DFT results

crystal  system  theory  remark  result
a-In2O3  In atom (neighbours O at 2.09, 2.11, 2.16, 2.17 and 2.24 Å; nearest metal In at 3.06 Å; 2.25 Å from the defect) at an O vacancy (charge +1; the missing O was bonded to 4 In; nearest metals In at 2.0 Å, In at 2.3 Å, In at 2.4 Å, In at 2.8 Å and In at 4.0 Å)  r²SCAN  a learned potential made the glass; it may ionize in a larger cell; this form is never the stable one in HSE06  atomic s spin population ρs in the PAW sphere 0.009 electrons; p component of the local spin magnetization in the PAW sphere 0.014 electrons; on-site d spin population (PAW sphere) 0.010 electrons
amorphous In-Ga-Zn-O (In:Ga:Zn = 1:4:1)  In atom (neighbours O at 2.08, 2.10, 2.12, 2.18, 2.21 and 2.51 Å; nearest metal Ga at 2.80 Å; 2.24 Å from the defect) at an O vacancy (charge +1; the missing O was bonded to 1 In and 2 Ga; nearest metals Ga at 1.5 Å, Ga at 1.8 Å, In at 2.2 Å, Ga at 3.4 Å and In at 3.4 Å)  r²SCAN  a learned potential made the glass; this form is never the stable one in HSE06  atomic s spin population ρs in the PAW sphere -0.002 electrons; p component of the local spin magnetization in the PAW sphere -0.002 electrons; on-site d spin population (PAW sphere) 0.001 electrons
a-InGaO (In:Ga = 1:5)  O atom (neighbours Ga at 1.91 Å (which has 4 O), Ga at 1.97 Å (4 O), Ga at 2.10 Å (4 O); 1.66 Å from the defect) at an O vacancy (charge +1; the missing O was bonded to 3 Ga; nearest metals Ga at 1.8 Å, Ga at 1.8 Å, Ga at 2.0 Å, Ga at 3.3 Å and Ga at 3.5 Å)  HSE06 on r²SCAN geometries  a learned potential made the glass; this form is never the stable one in HSE06  atomic s spin population ρs in the PAW sphere 0.011 electrons; p component of the local spin magnetization in the PAW sphere 0.044 electrons
low-density non-crystalline InGaZnO4 (mass density 4.75 g/cm³)  In atom (neighbours O at 2.08, 2.11, 2.27 and 2.39 Å; nearest metal Ga at 3.07 Å; 2.01 Å from the defect) with the most spin in its sphere at an O vacancy (charge +1; the missing O was bonded to 3 In and 1 Ga; nearest metals In at 2.0 Å, In at 2.3 Å, In at 2.5 Å, Ga at 2.7 Å and Zn at 3.5 Å)  LAK on r²SCAN geometries  a learned potential made the glass; this form is never the stable one in HSE06  atomic s spin population ρs in the PAW sphere 0.129 electrons; p component of the local spin magnetization in the PAW sphere 0.077 electrons; on-site d spin population (PAW sphere) 0.001 electrons